Formula  Theory  d_reactant(Te-N), leaving ligand [Å]  Overall Wiberg-Mayer bond order between the leaving ligand and the rest of the complex  Relaxed stretching force constant of the bond being broken [N/m]  Bader fragment charge of the leaving ligand before dissociation [e]  Vertical electronic dissociation energy (unrelaxed fragments) [kJ/mol]
gas-phase reaction Te(NMe2)2 → Te(NMe2) + NMe2  PBE0-D3(BJ)  2.005  0.88  250  -0.46  186
gas-phase reaction TeCl(NEt2) → TeCl + NEt2  PBE0-D3(BJ)  1.965  1.03  317  -0.36  240